ordered Cs$_{2}$As$_{0.5}$P$_{2.5}$ in Cm by PBEsol+D3(BJ) → computed band-gap energy 0.5 eV
Al$_{5}$Ir$_{4}$Rh in P4/mmm, (1 1 0) slab, film thickness 8.5 Å by PET-OMat-S (machine-learned potential) → specific surface energy 1.8 J/m^2
Hf$_{2}$MoN$_{2}$Ti in Amm2, (0 1 0) slab, film thickness 14.9 Å by LDA (remark: doubtful: it includes the strain energy of another functional's geometry) → specific surface energy 2.8 J/m^2
ordered Cs$_{0.5}$K$_{0.5}$ZnAs in P$\bar{3}$m1, (11$\bar{2}$0) slab, film thickness 4.2 Å by HSE06 → specific surface energy 0.3 J/m^2
Ir2HgO6 in P-31m, neutral Ir interstitial, 27-atom cell by LDA → mean density of states in a window of roughly ±0.4 eV centred on E$_{F}$ 0.621 states/eV per atom, total magnetization of the cell 0.002 Bohr magnetons, largest local magnetic moment (spin contribution) 0.000 Bohr magnetons
MgO$_{3}$V in Cmcm, (1 1 0) slab, film thickness 9.3 Å by N12-SX → computed band-gap energy 3.3 eV
Mo$_{2}$NbW$_{4}$ in Fmm2 by rev-vdW-DF2 → mean density of states in a window of roughly ±0.2 eV centred on E$_{F}$ 0.449 states/eV per atom
ordered Ge$_{0.625}$Si$_{0.375}$ in P$\bar{4}$m2, neutral Si antisite on the Ge site (site 1 of 3), Ge-rich environment, 32 atoms per supercell by LDA (remark: doubtful: it includes the strain energy of another functional's geometry) → defect formation enthalpy ΔH$_{f}$ 0.0 eV